Computed values

DFT-r2SCAN gives an amorphous B0.8Ge0.2O1.6 gate dielectric on Si (remark: a learned potential made the glass; this method failed its lab check) a dielectric layer mass density of 2.044 g/cm³ and a high-frequency dielectric constant of the insulator of 2.059.
DFT-r2SCAN predicts that the largely disordered PtSc/amorphous Al2O3 interface, with 2 O/nm² at the interface (remark: a learned potential made the glass; this method failed its lab check) has an eWF of 3.534 eV.
r2SCAN with HSE06 band edges gives PdGe on 6H-SiC(000-1) (remark: this method failed its lab check) an electron Schottky barrier of 1.26 eV and a hole Schottky barrier of 1.65 eV.
r2SCAN+rVV10 gives Ti-terminated Ti2GaC(0001) (211 MAX structure) with a Cr(110) overlayer a W_sep of 4.29 J m-2, an interfacial work of adhesion (bounded above by 2γ of the metal) of 4.29 J m-2 and an interface spacing of 2.42 Å.
r2SCAN with HSE06 band edges gives the La/ZnO(10-10) interface (remark: this method failed its lab check) an electron Schottky barrier of -0.12 eV and a hole Schottky barrier of 2.62 eV.
r2SCAN+rVV10 with HSE06 band edges gives YF3(111) (β-YF3 structure) with a Pb(111) overlayer an electron Schottky barrier of 3.96 eV.
HSE06 with spin–orbit coupling predicts that an AlP0.75Sb0.25/Ge heterostructure, strained to Ge (110) has a valence band offset ΔE_v (positive if lower in Ge) of -1.044 eV, a calculated band gap E_g of AlP0.75Sb0.25 of 1.540 eV and a calculated band gap E_g of Ge of 0.716 eV.
r2SCAN+rVV10 gives the W(110)–1L MoTe2 interface an unrelaxed interfacial cleavage energy of 1.524 J m-2, an interface distance d of 2.645 Å, a contact work function of 5.101 eV and a ΔE_vac on adding the sheet of -0.835 eV.
r2SCAN+rVV10 with HSE06 band edges gives tetragonal Ba2OTe(001) on top of orthorhombic AlGaN2(010) [wurtzite (10-10)] a valence band offset ΔE_v (positive if lower in AlGaN2) of 0.54 eV and a conduction band offset ΔE_c (positive if lower in AlGaN2) of -1.44 eV.
r2SCAN+rVV10 gives the hexagonal WN(0001)/chalcopyrite-type CuPN2(110) interface (remark: this method failed a lab check: work of separation) a W_sep of 4.01 J m-2.
a dielectric-dependent hybrid with spin–orbit coupling gives a CaHf0.5Ti0.5O3/SrGeO3 heterostructure, strained to SrTiO3 (001) a valence band offset ΔE_v (positive if lower in SrGeO3) of -0.204 eV, a calculated band gap E_g of CaHf0.5Ti0.5O3 of 4.915 eV and a calculated band gap E_g of SrGeO3 of 2.206 eV.
r2SCAN+rVV10 gives the A15 Nb3Te(100)/orthorhombic Sb2Se3(100) interface (remark: this method failed a lab check: work of separation) a W_sep of 2.27 J m-2.
r2SCAN+rVV10 gives the cubic AlAs(110)/cubic ZrO2(110) interface a W_sep of 1.19 J m-2, a shortest distance across the interface of 1.72 Å and an interfacial dipole of 2.52 eV.
r2SCAN+rVV10 predicts that AgMg(110) on Al-ended Nb2AlC(0001) (211 MAX structure) has a W_sep of 2.33 J m-2, an interfacial work of adhesion (bounded above by 2γ of the metal) of 2.18 J m-2, a contact angle θ of 0 degrees and an interface spacing of 2.28 Å.
r2SCAN+rVV10 predicts that PdCoO2(01−11) (delafossite structure) with a TiAl(101) overlayer (remark: this method failed its lab check) has a W_sep of 3.99 J m-2, an interfacial work of adhesion (bounded above by 2γ of the metal) of 3.99 J m-2 and a contact angle θ of 18 degrees.
HSE06 with spin–orbit coupling predicts that an AlAs0.9375P0.0625/Al0.6875Ga0.3125As heterostructure, strained to GaAs (001) has a conduction band offset ΔE_c (positive if lower in AlAs0.9375P0.0625) of 0.187 eV, a valence band offset ΔE_v (positive if lower in Al0.6875Ga0.3125As) of -0.220 eV, a calculated band gap E_g of AlAs0.9375P0.0625 of 1.987 eV and a calculated band gap E_g of Al0.6875Ga0.3125As of 1.954 eV.
r2SCAN+rVV10 gives CeO2(110) (fluorite structure) with a TiN(001) overlayer (remark: this method failed a lab check: a work of adhesion's change between two substrates) a W_sep of 1.97 J m-2, an interfacial work of adhesion (bounded above by 2γ of the metal) of 1.97 J m-2 and a contact angle θ of 84 degrees.
r2SCAN+rVV10 with HSE06 band edges predicts that tetragonal SrMoO4(001) on top of cubic SiGe(110) has a valence band offset ΔE_v (positive if lower in SiGe) of -4.13 eV and a conduction band offset ΔE_c (positive if lower in SiGe) of 0.04 eV.
a dielectric-dependent hybrid with spin–orbit coupling predicts that SrHf0.75Ge0.25O3/AgTaO3 on PrScO3(001) has a valence band offset ΔE_v (positive if lower in AgTaO3) of -0.934 eV, a calculated band gap E_g of SrHf0.75Ge0.25O3 of 6.444 eV and a calculated band gap E_g of AgTaO3 of 3.173 eV.
HSE06 with spin–orbit coupling gives Cd0.5625Mg0.4375S/Hg0.4375Zn0.5625S0.8125Se0.1875 on ZnSe(001) a conduction band offset ΔE_c (positive if lower in Cd0.5625Mg0.4375S) of -0.706 eV, a valence band offset ΔE_v (positive if lower in Hg0.4375Zn0.5625S0.8125Se0.1875) of -0.676 eV, a calculated band gap E_g of Cd0.5625Mg0.4375S of 2.972 eV and a calculated band gap E_g of Hg0.4375Zn0.5625S0.8125Se0.1875 of 1.590 eV.
r2SCAN+rVV10 gives the hexagonal Hf(0001)/rhombohedral ZnSnF6(01-12) interface (remark: this method failed a lab check: work of separation) a W_sep of 3.94 J m-2.
HSE06 with spin–orbit coupling gives a GaAs0.5Sb0.5/In0.25Ga0.75As heterostructure, strained to InP (001) a conduction band offset ΔE_c (positive if lower in GaAs0.5Sb0.5) of -0.398 eV, a valence band offset ΔE_v (positive if lower in In0.25Ga0.75As) of 0.265 eV, a calculated band gap E_g of GaAs0.5Sb0.5 of 0.741 eV and a calculated band gap E_g of In0.25Ga0.75As of 0.609 eV.
r2SCAN+rVV10 gives the fluorite-type NiSi2(110)/perovskite LaRhO3(100) interface (remark: this method failed a lab check: work of separation) a W_sep of 3.15 J m-2.
dielectric-dependent PBE0 gives an amorphous Si0.9Nb0.1O2.05 gate dielectric on GaN (remark: a learned potential made the glass) a calculated E_g of the dielectric of 8.610 eV.